Hg (space group Im-3m), (001) surface, 9.4 Å film by MACE-MPA-0 (machine-learned potential) → specific surface energy 0.1 J/m²
tungsten (space group Im-3m, No. 229), (111) face, 7.4 Å thick by RPBE (remark: doubtful: it includes the strain energy of another functional's geometry) → specific surface energy 3.6 J/m²; vs observed: W (Im-3m): mean surface energy = 2.9 J/m² (crystal-vapour)
CNTaTi (space group R3m, No. 160), (11-20) face, 6.1 Å thick by SevenNet-0 (machine-learned potential) → specific surface energy 2.5 J/m²
indium aluminum nitride (InAlN2) (space group I-42d, No. 122), (110) face, 5.0 Å thick by PET-MAD-S 1.6 (machine-learned potential) → specific surface energy 2.0 J/m²